Calculated properties

the gas-phase dissociative ionization e⁻ + TiF4(AsH3) → TiF3(AsH3) + F⁺ + 2 e⁻ by B2GP-PLYP-D3(BJ)//ωB97X-D3(BJ) (remark: not checked against measurements) -> thermodynamic threshold (T = 0 K) 22.89 eV
aqueous silicon–hydrogen bond oxidation in the SiH(SiH₃)₂–H cluster model of Si with Br₂ as the oxidizer, etchant conc. 1 M, single-step oxidation, 3 added explicit H₂O by LC-ωPBE-D3(BJ)/SMD//B3LYP-D4 (remark: this method missed its lab check; rough, as its top isn't a saddle) -> Δ‡G at 25 °C (greatest increase from the reactants or any preceding local minimum) 40.8 kJ/mol, log10 of the reaction rate per bond in 1/s from the Eyring equation at 25 °C with 1 M etchant 5.6
α-quartz SiO2(0001) with 9.7 geminal silanols per nm², etch step (*O)Si(OH)3 + H2O(g) → *OH + Si(OH)4(g) (H2O breaking the last Si-O back bond, with a neighbouring group of the surface as the proton's relay; once the site has reacted with 1 H2O), 1.44 nm² cell by r2SCAN+rVV10 (remark: not checked against measurements) -> energy of adsorption before reaction (negative = favourable) -0.68 eV, reaction energy from separated reactants to separated products 0.90 eV, relative energy of the adsorbed product state (separated reactants = 0) -0.23 eV, energy required to desorb the volatile reaction product 1.14 eV
the (101) twin boundary in monoclinic ZrO2 by r2SCAN (remark: a lower structure may exist) -> shortest O-O distance 2.49 Å, minimum O-Zr distance 2.03 Å, shortest Zr-Zr distance 3.32 Å
amorphous In-Zn oxide (In:Zn = 1:1), In atom (bonded to 5 O at 2.10 to 2.21 Å), defect-free, quenched sample 3 by r2SCAN with semicore states (remark: such values missed their lab check, which had only other elements; a learned potential made the glass) -> ¹¹⁵In quadrupole coupling C_Q (eQV_zz/h) -105 MHz
diamond cubic Si (space group Fd-3m), Au_{Si}-Hᵢ, net spin moment: 2 μB for charge 0, 1 μB for charge -1 by DD-r2SCAN (remark: the spin is unsure) -> acceptor ionization energy (0/-) 0.63 eV, (0/-) CTL below the CBM 0.52 eV
HF-assisted hydrolysis of the Si–N bond in the silicon nitride cluster model Si(OH)₃-NHSiH₃ in aqueous solution, associative pathway, 3 additional explicit waters, etchant concentration 1 mol/L by LC-ωPBE-D3(BJ)/SMD//B3LYP-D4 (remark: this method missed its lab check) -> G(reactant complex) − G(separated reactants) at 25 °C 26.3 kJ/mol, ΔG‡(TS1) vs. separated reactants (Si–O formation, 25 °C) 52.6 kJ/mol, G(adduct intermediate) − G(separated reactants) at 25 °C 30.7 kJ/mol, Gibbs free energy of the product complex relative to the separated reactants at 25 °C -24.2 kJ/mol
the reaction SiF(CH3)2* → Si(CH3)2* + F* on W(110) by rev-vdW-DF2 (remark: this method missed its lab check) -> activation energy from the adsorbed reactant 0.43 eV
non-crystalline In–Ga–Zn oxide with [In]:[Ga]:[Zn] = 3:1:1, O atom (neighbours In at 2.12 Å (which has 6 O), In at 2.19 Å (5 O), In at 2.20 Å (6 O), In at 2.25 Å (6 O)), no defects, quench #3, broadening = 1 eV, energy calibrated to expt. ZnO peak by r2SCAN with half a core hole (remark: such values missed their lab check; a learned potential made the glass) -> O K-edge XANES onset energy at σ = 0.25 Mb 531.70 eV, centre of gravity of the oxygen K-edge X-ray absorption spectrum over 528–548 eV 538.41 eV, O K-edge XAS peak position (1st of 2 peaks) 533.7 eV, O K-edge absorption peak energy (2nd of 2 peaks) 538.7 eV
surface decomposition of CH₃NH₂* to CH₂NH₂* + H* on the Al termination of RuAl(100) by optB88-vdW//rev-vdW-DF2 (remark: not checked against measurements; the program warned about an electronic state) -> surface reaction energy ΔE, each adsorbate in its own cell -0.07 eV
Ni + Cd system (two neutral atoms in free space), lowest electronic state found, relative to the separated-atom limit by scalar-relativistic CCSD(T) (remark: not checked against measurements; less sure, as one determinant describes the pair poorly) -> pair potential V(r) at r = 1.4 Å 25.35 eV, pair potential V(r) at r = 1.5 Å 16.26 eV, pair potential V(r) at r = 1.6 Å 10.23 eV
HfSi₂ (space group Cmcm), ideal stoichiometry by r2SCAN + transition-state theory with r2SCAN vibrations (remark: this method missed its lab check on diffusion in compounds; a lower path may exist) -> Ea of the net-transport (non-tracer) diffusivity of Hf along a at 300 °C 4.04 eV, log10 D_Hf (cm²/s) at 100 °C, ∥ a, net transport, not tracer -55.4, log10 D_Hf (cm²/s) at 300 °C, ∥ a, net transport, not tracer -36.3, log10 D_Hf (cm²/s) at 400 °C, ∥ a, net transport, not tracer -31.1, frequency factor D0 for net Hf transport along a (not the tracer value) 0.1 cm²/s, activation volume for net-transport (non-tracer) diffusion of Hf along the a axis 1.52 atomic volumes
Mo₂N (space group I4₁/amd), free-standing 0.79 nm thick (001) film, 12 monolayers by PBEsol on rescaled r2SCAN geometries (remark: this method missed its lab check on elements' work functions) -> work function 3.88 eV
gas-phase reaction CoI → Co + I by a collision-limit estimate on ωB97M(2)//PBE0-D3(BJ) (remark: not checked against measurements; spin-orbit coupling is treated only roughly) -> log10(k∞,max/s⁻¹) at 200 °C -13.6, log10(k∞,max/s⁻¹) at 300 °C -8.6, log10(k∞,max/s⁻¹) at 400 °C -5.1
an adatom of Sn on free-standing monolayer SnO by dielectric-dependent range-separated hybrid r2SCAN (remark: the defect holds the carrier little better than the perfect sheet does; such values missed their lab check) -> (2+/+) CTL above the VBM 0.82 eV, (2+/+) CTL below the CBM 4.80 eV, charge-state transition energy E(+2/+1) on the absolute vacuum scale -6.24 eV
ZnInGaO₄ (space group R3m), As_{Ga}, orientationally averaged, ordered configuration, 1×10²⁰ cm⁻³ defects in the +2 charge state, without scattering by free carriers by r2SCAN + T-matrix and Boltzmann transport (remark: this method missed its lab check on dopants that give free carriers; the defect's scattering is probably a little low; the real, disordered material conducts heat much less well) -> lattice thermal conductivity κL at 300 K including only the force-constant perturbation of the defect 22.4 W m⁻¹ K⁻¹